DFT results

With DFT (LDA), we obtain for NiAl$_3$ (nickel trialuminide) (No. 187) a density of states within about 0.4 eV of the Fermi level of 0.420 states/eV per atom. With vdW-DF-cx, we obtain for the (010) surface of LiLa2TaO6 (P21/c) (11.5 Å film) (remark: doubtful: it includes the strain energy of another functional's geometry) a surface energy of 1.43 J/m2. Calculations on CoAgAl$_2$ (No. 123) with DFT (LDA) yield a net moment of 0.10 μB/atom. With DFT-r2SCAN, we obtain for manganese at the nickel position (MnNi) in KNi$_2$Se$_2$ (No. 139) (1 out of 10) a substitution energy of -1.73 eV. Calculations on the (010) surface plane of CuAl$_3$ (No. 12) (thickness t = 9.8 Å) with DFT (LDA) (remark: doubtful) yield a density of states within about 0.2 eV of the Fermi level of 0.313 states/eV per atom. With DFT-PBEsol, we obtain for the neutral nitrogen vacancy (VN) (next to 2 Ge and 1 Si) in GeSiN$_2$O (No. 1) (30-atom supercell, referenced to the pure elements) (remark: doubtful: it relaxed to a cell whose proportions differ from the given one's by over 8%) a defect formation energy of 3.78 eV. With DFT-HSE06, we obtain for the (110) surface of zinc-blende BP (F-43m) (14.4 Å film) an ionization energy of 5.96 eV. Calculations on PbGeSe$_2$ (No. 141) with DFT (LDA) yield an energy of formation of -0.33 eV/atom. With LAK, we obtain for Ga$_2$PN (No. 115) an energy of mixing from GaP and GaN in the F-43m structure of 258.2 meV/atom. With DFT-PBE, we obtain for a neutral As vacancy in a sheet of GeAsSe (24-atom cell, from the pure elements) (remark: doubtful: it includes the strain energy of another functional's geometry) a defect formation energy of 1.43 eV. Calculations on neutral antisite iron on the platinum sublattice (FePt) in FeCo$_2$Pt (No. 47) (32-atom simulation cell) with r²SCAN+rVV10 yield a density of states within about 0.4 eV of the Fermi level of 0.856 states/eV per atom, a spin polarisation near the Fermi level of -69.58 %, a net spin moment of the cell of 58.36 μB and a largest spin moment on one atom of 3.043 μB. With DFT-PBEsol, we obtain for the (11$\bar{2}$0) surface plane of ordered ZnS$_{0.75}$Se$_{0.25}$ (No. 156) (thickness t = 7.7 Å) a surface energy of 0.42 J/m2. With DFT-PBEsol, we obtain for a film, in (111) orientation, of CoSi$_2$ (cobalt disilicide) (roughly 12 angstroms thick) a density of states within about 0.2 eV of the Fermi level of 0.518 states/eV per atom. With DFT-PBEsol, we obtain for an atomically thin sheet of InTe (indium(II) telluride) an ionization energy of 5.48 eV. With PET-OMat-S (machine-learned potential), we obtain for a neutral Ti-on-Si antisite (site 1 of 2) in HfTiSi2O8 (I-4m2) (36-atom cell, from the pure elements) a defect formation energy of -0.03 eV. With DFT-PBE, we obtain for the (010) surface plane of PdNiSi$_2$ (No. 11) (thickness t = 5.1 Å) a surface energy of 1.42 J/m2. Calculations on As substituting for Se (site 1 of 3) in Cd2SSe (P3m1) (1 in 9) with DFT-r2SCAN yield a lattice constant a of 4.235 Å, a lattice constant c of 20.95 Å, a mean distance from the doped site to its 4 nearest neighbours of 2.594 Å and a change in volume per atom of -0.086 %. Calculations on neutral antisite arsenic on the gallium sublattice (AsGa) in CuAu-ordered GaP$_{0.5}$As$_{0.5}$ (32-atom simulation cell) with DFT-PBEsol yield a mean outward shift of the defect site's first shell of neighbours of 0.131 Å and a largest shift of a host atom of 0.194 Å. Calculations on the (110) surface of B2 CoAl (Pm-3m) (8.0 Å film) with DFT-PBEsol yield a density of states within about 0.2 eV of the Fermi level of 0.720 states/eV per atom. Calculations on AgCu$_2$Sn (No. 31) with PET-OMAD-S (machine-learned potential) (remark: without LO-TO splitting) yield a top optical phonon of 193 cm-1. Calculations on the (10-11) surface of In2S3 (R-3c) (11.0 Å film) with DFT-PBE yield an ionization energy of 6.39 eV. With PET-OMAD-S (machine-learned potential), we obtain for the (11$\bar{2}$0) surface plane of TiTaSi$_2$ (No. 187) (thickness t = 4.4 Å) a surface energy of 1.98 J/m2. Calculations on selenium at the fluorine position (SeF) in fluorite calcium difluoride (1 out of 16) with r²SCAN+D3(BJ) (remark: doubtful: it includes the strain energy of another functional's geometry) yield a substitution energy of 8.73 eV. Calculations on antimony at the titanium position (SbTi) in TiSn$_2$S$_6$ (No. 164) (1 out of 4) with vdW-DF2 (remark: doubtful: the moment doesn't fit the electron count, so bands are partly filled on this k-mesh) yield a theoretical gap between filled and empty levels of 0.000 eV. Calculations on the neutral tantalum vacancy (VTa) in TaWMo (No. 107) (27-atom simulation cell) with DFT-r2SCAN yield a mean outward shift of the defect site's first shell of neighbours of -0.034 Å and a largest shift of a host atom of 0.039 Å. With HSE06@PBE, we obtain for ordered Cd$_{0.6}$Zn$_{0.4}$S$_{0.8}$Te$_{0.2}$ (No. 8) a theoretical widest gap near the Fermi level of 1.249 eV and a theoretical gap between filled and empty levels of 1.249 eV. With DFT-PBE, we obtain for Ti$_2$WNiSi$_4$ (No. 6) a theoretical band gap of 0.00 eV. Calculations on zinc at the copper position (ZnCu) in chalcopyrite copper aluminium disulphide (1 out of 8) with DFT-PBE yield a substitution energy of 1.26 eV. With PBE+D3(BJ), we obtain for ordered BiSbS$_{1.5}$Se$_{1.5}$ (No. 8) a mean distance from Se to its 2 nearest neighbours of 2.743 Å. Calculations on a neutral P vacancy (site 2 of 3) in B3Al3P5As (Pmm2) (24-atom cell) with optB88-vdW (remark: doubtful: the moment doesn't fit the electron count, so bands are partly filled on this k-mesh) yield a net spin moment of the cell of 0.697 μB and a largest spin moment on one atom of 0.094 μB. Calculations on B2 LuAu (Pm-3m) with DFT-PBE yield a density of states within about 0.2 eV of the Fermi level of 0.493 states/eV per atom and a mean Fermi velocity of 7.050 10⁵ m/s. Calculations on hexagonal lanthanum trichloride with DFT-PBE yield a lattice constant a of 7.596 Å and a lattice constant c of 4.373 Å. When it is measured, a = 7.483, c = 4.364 Å (hexagonal).